Calculated properties

| Crystal | Space group | Case | Theory | Remark | Result |
|---|---|---|---|---|---|
| C3Si2W | P3m1 | - | EV93 | - | density of states within about 0.2 eV of the Fermi level 0.261 states/eV per atom; Drude plasma energy (mean over directions) 2.770 eV; Drude plasma energy (in the basal plane) 3.152 eV; Drude plasma energy (along c) 1.772 eV; resistivity times mean free path, ρλ (mean over directions) 23.77 10⁻¹⁶ Ω m²; resistivity times mean free path, ρλ (in the basal plane) 18.73 10⁻¹⁶ Ω m² |
| As2La2O2PdZn | P-4m2 | - | MS-B86bl | - | density of states within about 0.2 eV of the Fermi level 0.445 states/eV per atom |
| In2N5P3 | I-4m2 | at 2 GPa | r2SCAN meta-GGA | - | density of states within about 0.2 eV of the Fermi level 0.267 states/eV per atom |
| Bi2Ir | Fm-3m | - | revTPSS | - | density of states within about 0.2 eV of the Fermi level 0.534 states/eV per atom; mean Fermi velocity 7.560 10⁵ m/s |
| Zr2Se | P-3m1 | on the lattice of Zr2S | SCAN | - | density of states within about 0.2 eV of the Fermi level 0.334 states/eV per atom; mean Fermi velocity 3.226 10⁵ m/s |
| ruthenium aluminide | P2_13 | - | GGA-PBEsol | - | density of states within about 0.2 eV of the Fermi level 0.757 states/eV per atom |
| CSiTaV | P-3m1 | - | rSCAN | - | density of states within about 0.2 eV of the Fermi level 0.395 states/eV per atom |
| AuInSb2 | P-4m2 | - | HLE17 | - | density of states within about 0.2 eV of the Fermi level 0.568 states/eV per atom |
| gamma-CuTi | - | +2.4% biaxial strain in the (100) plane | optB88-vdW | - | density of states within about 0.2 eV of the Fermi level 0.635 states/eV per atom; mean Fermi velocity 3.846 10⁵ m/s; energy relative to the unstrained cell 7.930 meV/atom; mean in-plane stress, positive in tension 3.726 GPa |
| AuBa2 | R-3m | on the lattice of Ba2Pt | GGA-PBEsol | - | density of states within about 0.2 eV of the Fermi level 0.929 states/eV per atom; mean Fermi velocity 3.803 10⁵ m/s; Drude plasma energy (mean over directions) 3.156 eV; Drude plasma energy (in the basal plane) 2.970 eV; Drude plasma energy (along c) 3.498 eV; resistivity times mean free path, ρλ (mean over directions) 21.11 10⁻¹⁶ Ω m² |
| F6MoSr | I4/m | +2% uniaxial strain along [110], other dimensions held | GGA-PBEsol | - | density of states within about 0.2 eV of the Fermi level 0.967 states/eV per atom; spin polarisation near the Fermi level 100 %; largest spin moment on one atom 1.237 μB |
| AgNb3Ru4 | I4/mmm | on the lattice of Nb3Ru4Cu | GGA-PBEsol | - | density of states within about 0.2 eV of the Fermi level 0.367 states/eV per atom |
| Au3Cu2Zr3 | P-62m | - | WC | - | density of states within about 0.2 eV of the Fermi level 1.005 states/eV per atom |
| Hg5S2SeTe2 | C2/m | - | HSE06 hybrid DFT | - | density of states within about 0.2 eV of the Fermi level 0.264 states/eV per atom |
| Tl3BiTe4 | I4/mmm | - | mBEEF | - | density of states within about 0.2 eV of the Fermi level 0.458 states/eV per atom |
| Cd2GeSiSr2 | P4mm | on the lattice of Sr2Mg2SiGe | rSCAN | - | density of states within about 0.2 eV of the Fermi level 0.191 states/eV per atom |
| AlAsGa2P2 | P-3m1 | on the lattice of In2AlP2As | optB86b-vdW | - | density of states within about 0.2 eV of the Fermi level 0.521 states/eV per atom |
| GeNb | P6_3/mmc | - | rSCAN | - | density of states within about 0.2 eV of the Fermi level 0.878 states/eV per atom; mean Fermi velocity 4.642 10⁵ m/s |
| Ag2B | Pnnm | on the lattice of Pt2B | optB88-vdW | - | density of states within about 0.2 eV of the Fermi level 0.487 states/eV per atom |
| B2Ga2InSb5 | R3m | - | optB88-vdW | - | density of states within about 0.2 eV of the Fermi level 0.101 states/eV per atom |
| AlPd4ZnZr2 | P-3m1 | - | BEEF-vdW | - | density of states within about 0.2 eV of the Fermi level 0.673 states/eV per atom |
| AlRu3Ti2 | P4/mmm | +1.2% biaxial strain in the (001) plane | r2SCAN meta-GGA | doubtful | density of states within about 0.2 eV of the Fermi level 0.437 states/eV per atom |
| Mo4RuV | P4/mmm | - | HSE06 hybrid DFT | - | density of states within about 0.2 eV of the Fermi level 0.584 states/eV per atom |
| Ag2Mn | P4/nmm | on the lattice of TiAg2 | HSE06 hybrid DFT | - | density of states within about 0.2 eV of the Fermi level 0.338 states/eV per atom; spin polarisation near the Fermi level -27.58 %; largest spin moment on one atom 4.407 μB |
| HfN2Sc | P4/mmm | - | DFT-LDA | - | density of states within about 0.2 eV of the Fermi level 0.221 states/eV per atom; mean Fermi velocity 9.027 10⁵ m/s |
| Al4Fe5Si | P4/mmm | -3% biaxial strain in the (110) plane | GGA-PBEsol | - | density of states within about 0.2 eV of the Fermi level 0.985 states/eV per atom; spin polarisation near the Fermi level -46.56 %; largest spin moment on one atom 0.699 μB; energy relative to the unstrained cell 29.62 meV/atom; mean in-plane stress, positive in tension -14.99 GPa |
| Cd2SSeSn2Te2 | Pm | on the lattice of Sn2Ge2STe2Se | r²SCAN+rVV10 | - | density of states within about 0.2 eV of the Fermi level 0.093 states/eV per atom |
| CaPtLi2 | P4/mmm | - | WC | - | density of states within about 0.2 eV of the Fermi level 0.332 states/eV per atom |
| AuGeSr2 | Amm2 | on the lattice of Sr2IrGe | rSCAN | - | density of states within about 0.2 eV of the Fermi level 0.625 states/eV per atom; mean Fermi velocity 3.782 10⁵ m/s |
| ditantalum nitride | P6_3/mmc | on the lattice of Mo2N | r²SCAN-L | - | density of states within about 0.2 eV of the Fermi level 0.441 states/eV per atom |
| Ag2Te4VZn | I-4 | - | GGA-PBEsol | - | density of states within about 0.2 eV of the Fermi level 0.347 states/eV per atom; spin polarisation near the Fermi level 99.91 %; largest spin moment on one atom 1.222 μB |
| WVN | P2/m | - | r2SCAN meta-GGA | - | density of states within about 0.2 eV of the Fermi level 0.478 states/eV per atom; Drude plasma energy (mean over directions) 2.884 eV; resistivity times mean free path, ρλ (mean over directions) 18.44 10⁻¹⁶ Ω m² |